r2SCAN+rVV10 run on Ba2Y3Te6 (C2/m, monoclinic) finished: bulk modulus = 38 GPa
DFT (r2SCAN) run on Pd16Se3 (C222) (remark: the magnetic order is undecided) finished: net moment = 0.14 μB/atom